When a surface W atom (bonded to 10 W, and to O of the adsorbate; level with the adsorbate-free surface's top heavy atom; one of 3 alike) beside adsorbed atomic O on pristine W(110) (coverage = 0.88/nm2) is calculated with PBEsol ΔSCF on r2SCAN+rVV10 geometries (remark: its lab check passed, but had no case like this), the W 4f7/2 BE (vs. E$_{F}$, one-point calibration to experiment) is 31.49 eV and the tungsten 4f7/2 core-electron binding energy shift (ΔCEBE) from the same level in the substrate is 0.10 eV.